Calculated properties

The band of the O-H stretch of hydrogen-bonded OH bonded to two Al and Hf (2 modes per cell) at the reacting site after the step O-H* + HfBr4 → O-HfBr3* + HBr on OH-terminated α-Al2O3(0001) with 15.3 bridging OH nm⁻² (1.4 nm² cell) was studied in r2SCAN+rVV10 (remark: such values missed their lab check in r2SCAN+rVV10; the product may have lower forms; rough for a hydrogen-bonded group), where its band position with Morse anharmonic correction equals 3141 cm^-1.
solid Cd(C17H29)2 (C17H29 has SMILES CC(C)(C)c1cc(C(C)(C)C)[c-](C(C)(C)C)c1) (molecular crystal, space group P21/c, 2 formula units per primitive cell) was studied in r2SCAN-D4//rev-vdW-DF2 (remark: the same calculation in rev-vdW-DF2 missed its lab check on differences between like compounds), where its electronic sublimation energy (no vibrational corrections) equals 137.9 kJ mol⁻¹, its estimated sublimation enthalpy ΔH_sub at 298 K (static ΔE_sub − 2RT) equals 132.9 kJ mol⁻¹ and its DFT-D4 dispersion term in the electronic sublimation energy equals 105.1 kJ mol⁻¹.
The band of the rock of CH3 bonded to C (mixed with the rock of CH2 bonded to C and O; the 3rd highest in wavenumber of 3 such; 4 modes per cell) at the reacting site after the step O-H* + Si(OEt)4 → O-Si(OEt)3* + EtOH on amorphous InGaZnO4 surface carrying 6.9 × 10¹⁴ OH/cm² (1.2 nm² cell) was studied in r2SCAN+rVV10 (remark: not checked against measurements; one small patch, and a learned potential made the glass; the product may have lower forms), where its out-of-plane IR intensity per cell equals 3.5 km/mol.
Within r2SCAN+rVV10, the band of the bend of CH bonded to two C (mixed with the skeletal bend at C bonded to two C and Si; the 7th highest in wavenumber of 8 such; one mode per cell) at the reacting site after the step O-H* + SiPh(OMe)3 → O-SiPh(OMe)2* + MeOH on α-cristobalite SiO2(101) with 4.9 single silanols per nm² (1.6 nm² cell) (remark: such values missed their lab check in r2SCAN+rVV10; the product may have lower forms) is found to have a ν̃_harm of 758 cm^-1.
Within PBEsol on r2SCAN+rVV10 geometries, a substrate-free Hf0.5Zr0.5O2 film 6 cation layers thick, cut parallel to the (001) plane of the monoclinic P21/c crystal (Hf and Zr in alternate planes, 2×1 cell, bare, doped with 2 N for O and 1 O vacancy per 53 Å² cell, dopants in the middle layers) (remark: not checked against measurements; the doped film is only metastable) is found to have a dopant solution energy referenced to NH3 (taken up) and H2O (released) of 2.913 eV per N.
[La(C6H5O2)(H2O)8]2+ in water (tricapped trigonal prismatic, singlet, ligand bound by 1 phenolic O, protonated at phenolic O; ligand, in any protonation state: catecholate) was studied in ωB97M-V/SMD//B3LYP-D4 with no outer waters, where its E_HOMO equals -7.887 eV, its orbital energy of the possibly diffuse LUMO equals 0.305 eV, its implicit solvation energy equals -900.6 kJ mol⁻¹ and its dipole moment (origin at the center of mass) equals 14.83 D.
Within DFT-HSE06, B on Si's site with added H near the interface of SiO2 on the polar faces of 4H-SiC (3.7 Å into the 4H-SiC from interface 1, the Si face, (0001), of 4H-SiC against SiO2) (remark: one site in one model) is found to have an integrated spin density in charge state 0 of 0.00 μB.
Within optB88-vdW on rev-vdW-DF2 geometries, an ordered monolayer of the thiol C2H6S (R-SH → RS* + H*, R = ethyl, H* on a surface anion) on clean GaN(10-10) surface (4.06 molecules per nm², 2 per cell) (remark: not checked against measurements) is found to have an energy change per molecule on reaction of the gas with the uncoated surface (negative if energy is released) of -2.94 eV.
A Ga atom (bonded to 4 O; 3.69 Å from the defect) at an O vacancy (charge 0; the missing O was bonded to 3 In; nearest metals In at 1.7 Å, In at 1.9 Å, In at 2.0 Å, In at 3.6 Å and Zn at 3.7 Å) in amorphous In-Ga-Zn oxide (In:Ga:Zn = 3:1:1) was studied in DFT-r2SCAN (remark: not checked against measurements; a learned potential made the glass; with the core hole its sign may differ), where its initial-state Ga 1s core-level binding energy shift relative to the Ga average in the defect-free film equals -0.02 eV and its initial-state chemical shift of the Ga 1s XPS binding energy from the same atom's defect-free value equals 0.07 eV.
Within DFT-HSE06, Hf0.5Zr0.5O2 with the monoclinic P21/c structure and dual cation substitution by Ge (3.12%) and Ce (3.12%) (stress-free, one quasi-random Hf15Zr15GeCeO64 cell) is found to have an average clamped static dielectric constant of 18.7, a lowest principal static dielectric constant at constant strain of 16.1, an intermediate principal value of the clamped static dielectric tensor of 19.0 and a largest eigenvalue of the static dielectric tensor at fixed strain of 21.0.
gaseous TiHCl2 (name: dichlorohydridotitanium) was studied in binary-encounter-Bethe (BEB) theory on G0W0 levels//ωB97X-D3(BJ) (remark: not checked against measurements), where its maximum total electron ionization cross section σ_max equals 10.8 Å² and its peak position of the electron-impact ionization cross section equals 70 eV.
Within r2SCAN on HSE06 geometries, a P–Ti defect pair (PSi–TiSi) in β-Si3N4 (P63/m) (charge -2, spin 1/2, about C1 symmetry, nucleus: N with 1 P at 1.66 Å, 1 Si at 1.69 Å and 1 Ti at 1.94 Å, 1.94 Å from the atom with the most spin) is found to have a C_Q(¹⁴N) of 2.26 MHz and a Voronoi atomic spin population ρ of 0.019 electrons.
Within DD-PBE0 on HSE06 geometries, an Ir dopant on a Zr site (IrZr) in monoclinic ZrO2 (charge 0, spin 1/2, about C1 symmetry, nucleus: Ir with 6 O at 1.94 to 2.12 Å, part of the defect and with the most spin) (remark: transition-metal guests' couplings missed their lab check; much of the isotropic part may be the PAW potential's error; the PAW potential made test molecules' isotropic parts too large; the orbital term is left out, and may be large; the isotropic part lacks core polarization) is found to have an isotropic ¹⁹³Ir hyperfine coupling a of -60.6 MHz.
Within optB86b-vdW on r2SCAN geometries, Y diffusion via vacancies in TiN (Fm-3m) (on Ti's site, paired with a vacancy of Ti) (remark: the same calculation in r2SCAN missed its lab check) is found to have an E_a for diffusion at constant c_v of 3.57 eV.
A N–Y defect pair (NO–YZr) in zircon-type ZrSiO4 (in its lowest form at each charge) was studied in DFT-r2SCAN (remark: the pair may not be bound; the supercell may bias an open shell's anisotropy; not checked against measurements), where its strain derivative of the defect formation energy, dE_f/dε, for biaxial tension in the (001) plane, q = -1, E_F at the VBM equals -191 meV/%, its rate of change of the formation energy with uniaxial-stress tensile strain along [100], q = -1, Fermi energy at the valence band edge, lowest value over orientations equals -113 meV/% and its formation energy change per unit tensile strain under [100] uniaxial stress, highest value over orientations, q = -1, E_F at the valence band maximum equals -70 meV/%.
Within DFT-r2SCAN, polar Pca2₁ ZrO2 containing Zn on 3.12% of cation sites together with compensating O-site vacancies on 1.56% of O sites ((111) film at -2% biaxial strain, one quasi-random Zr31ZnO63 cell, uniform polarization reversal through the tetragonal structure) (remark: the same calculation in r2SCAN+rVV10 missed its lab check; real films switch at far lower fields) is found to have an intrinsic coercive field from the maximum slope of the switching path, forward of 6.7 MV/cm and an E_c,int from the path's maximum slope, backward direction of 4.7 MV/cm.
HfI4 adsorbed on Hf/N-terminated HfN(100) was studied in rev-vdW-DF2 (remark: this method missed its lab check on binding energies), where its harmonic Gibbs free energy of adsorption at 10 Pa and 200 °C equals -3.32 eV, its harmonic Gibbs free energy of adsorption at 10 Pa and 300 °C equals -3.03 eV and its harmonic Gibbs free energy of adsorption at 10 Pa and 400 °C equals -2.73 eV.
Within optB88-vdW//rev-vdW-DF2, the elementary step CH3CCH2* → CH3C* + CH2* over Al/Cu-terminated CuAl2(101) (θ phase) (remark: the same calculation in rev-vdW-DF2 missed its lab check) is found to have an intrinsic activation energy of the surface step, from the adsorbed reactant of 1.54 eV.
Within DFT-r2SCAN, Sn substituting for In at the P core of a 30° Shockley partial in InP (F-43m) (Burgers vector 1/6⟨112⟩, line along ⟨110⟩, glide plane (111), core structure: glide set, with its core atoms paired along the line, one defect per 16.7 Å of line) (remark: this method missed its lab check in Si; includes the potential of a charged line, which depends on the cell) is found to have a dislocation binding energy for a Fermi level 0.49 eV above the valence band maximum, positive if attractive of 0.02 eV and a dislocation binding energy for a Fermi level 0.99 eV above the valence band maximum, positive if attractive of 0.52 eV.
Within HSE06+D3(BJ), a Mo vacancy near the interface of amorphous HfO2 on monolayer MoS2 (3.1 Å into the monolayer MoS2 from interface 2, at a site bonded to 6 S) (remark: one site in one model; a metastable level; the carrier is trapped on other atoms nearby; not converged with the cell's size; this method missed its lab check) is found to have a (+1/0) charge transition level above the VBM of monolayer MoS2 of 1.27 eV, an ε(+1/0) below the CBM of monolayer MoS2 of 0.85 eV, an E_t − E_v (+1/0), a-HfO2 of 2.18 eV and a (+1/0) charge transition level below the CBM of amorphous HfO2 of 3.37 eV.
tin substituting for gallium together with added hydrogen near the amorphous HfO2/amorphous InGaZnO4 interface (1.2 Å into the amorphous InGaZnO4 from interface 1) was studied in DFT-HSE06 (remark: one site in one model), where its integrated spin density in charge state +1 equals 1 μB and its peak single-atom spin from Hirshfeld population analysis, on Sn, in the +1 charge state equals 0.39 μB.
Within optB88-vdW//rev-vdW-DF2, the transfer of one chlorine atom from Si2Cl6* to the surface, leaving SiCl2SiCl3*, on NiSi(111) (Ni/Si-terminated, 6.9 preadsorbed CO/nm²) (1.16 nm² cell) (remark: the same calculation in rev-vdW-DF2 missed its lab check on clean surfaces' barriers; the surface itself rearranges; the barrier may be too low, as DFT didn't follow the whole path) is found to have an intrinsic activation energy of the surface step, from the adsorbed reactant of 1.56 eV and a transition-state level on the energy profile, with the gas-phase reactant as zero of 0.75 eV.
An ordered monolayer of the carboxylic acid C12H24O2 (R-COOH → RCOO* + ½ H2, R = undecyl) on bare Pt(111) (3.75 molecules per nm², 1 per cell) was studied in BEEF-vdW on rev-vdW-DF2 geometries (remark: this kind of calculation missed its lab check; such changes were mostly too negative), where its coating-induced work function change equals -1.73 eV.
The recoil ejection of H from the surface of slab of Si0.5Ge0.5(100)-(2×1) with each dimer atom capped by a single H and HF subsequently added at an areal density of 2.4 nm⁻² (kick along the outward normal to the H atom, which has 1 H-Ge bond to the surface and lies 1.66 Å below the highest atom, 1.22 nm² cell at 0 K) was studied in r2SCAN molecular dynamics (remark: not checked against measurements), where its recoil energy at the ejection threshold equals 3.26 eV and its recoil threshold in units of the frozen-atom removal energy equals 1.02.